hexagonal La₂O₃, silicon-vacancy pair (Si_La–V_O), charge +1, on the O site with 4 La at 2.37 to 2.45 Å, atom: Si with 3 O at 1.71 to 1.74 Å, part of the defect | PBEsol ΔSCF on r2SCAN geometries (remark: such values missed their lab check; the frozen core may make Si's shifts 10 to 20% too large) | Si 2p core-level shift with respect to Si_La in the +1 charge state -1.05 eV
monoclinic ZrO2 (P21/c), Ga on Zr's site next to Ti on Zr's site, charge 0, spin 1/2, about C1 symmetry, nucleus: Zr with 7 O at 2.05 to 2.23 Å, 2.15 Å from the atom with the most spin | DFT-HSE06 (remark: a lower, rearranged state exists) | net unpaired spin inside the atomic Voronoi polyhedron -0.015 electrons | s-orbital spin population in the atom's PAW sphere -0.003 electrons | p contribution to the site's PAW-sphere spin magnetisation -0.001 electrons | atomic d spin population ρ_d (PAW sphere) -0.012 electrons
hydrogenated amorphous silicon, with 10% H (modelled as H12Si108), reaction Si-Si + HBr → Si-Br + H-Si of one molecule with one Si-Si bond, at one 2.43 Å bond picked for a low transition state, with the attacked Si bonded to 4 Si, and the leaving Si to 4 Si at angles of 94°, 104° and 126° to the bond | rev-vdW-DF2 on r2SCAN+rVV10 geometries (remark: not checked against measurements; a learned potential made the glass; some cells of the glass have a lower form) | energy of the unreacted molecule adjacent to the bond vs. the isolated molecule and guest-free glass -0.47 eV
OH-terminated α-cristobalite SiO₂(101) with 4.9 single Si-OH groups per nm², band of the bend of CH bonded to two C (mixed with the C-C stretch of CH bonded to two C; the highest in wavenumber of 8 such; one mode per cell) at the reacting site after the step O-H* + SiPh(OMe)3 → O-SiPh(OMe)2* + MeOH, cell area 1.6 nm² | DFT-PBEsol (remark: not checked against measurements; another conformer than in r2SCAN+rVV10; the product may have lower forms; rough, from few k-points) | IR intensity per cell summed over both in-plane directions 7.9 km/mol
reaction MoO2(acac)2* → MoO2(acac)* + acac* on Mo(321) precovered with 7.8 O per nm², 1.67 nm² cell, acac: acetylacetonate | RPBE//rev-vdW-DF2 (remark: DFT didn't follow the whole path) | intrinsic activation energy of the surface step, from the adsorbed reactant 1.22 eV | apparent activation barrier, referenced to the gas-phase reactant 0.39 eV
Ti5Si3 (P63/mcm), cleavage on the (0001) plane, Mn5Si3-type structure, cut between atomic planes 1.28 Å apart, with Ti outermost on one side and Ti and Si on the other | DFT-r2SCAN (remark: r2SCAN probably overstates the clean faces' magnetism) | normal traction T_n at rigid opening δ = 1.05 Å 20.6 GPa | normal traction T_n at rigid opening δ = 1.4 Å 15.1 GPa | normal traction T_n at rigid opening δ = 1.9 Å 9.16 GPa | normal traction T_n at rigid opening δ = 2.6 Å 4.22 GPa | normal traction T_n at rigid opening δ = 3.6 Å 1.41 GPa
interstitial O in non-crystalline Ga-Zn oxide of metal ratio Ga:Zn = 1:2, where the defect of charge 0 is a peroxide species, first O coordinated to Ga at 1.89 Å and Zn at 1.98 Å, second to Zn at 1.96 and 1.98 Å, E_F at the bottom of the conduction band, with respect to 1/2 O₂ | DFT-r2SCAN (remark: a learned potential made the glass; not checked against measurements, and a related check on crystals missed; one site in one model; includes a lasting rearrangement of the glass) | E_f (q = -2) -2.02 eV
bixbyite Y₂O₃, silicon-silicon pair (Si_Y–Si_Y), charge +1, spin 1/2, on the Y site with 6 O at a mean 2.28 Å and the Y site with 6 O at a mean 2.28 Å, about C1 symmetry, nucleus: O with 1 Si at 1.66 Å and 3 Y at 2.56 to 2.81 Å, 2.56 Å from the atom with the most spin | DFT-HSE06 (remark: this charge is never the stable one) | ¹⁷O HFC principal value A_ii (lowest in magnitude) -29.7 MHz | ¹⁷O principal hyperfine coupling constant (middle by magnitude) -30.2 MHz | oxygen-17 hyperfine interaction tensor eigenvalue farthest from zero -34.2 MHz | core contribution to the ¹⁷O Fermi contact term 0.27 MHz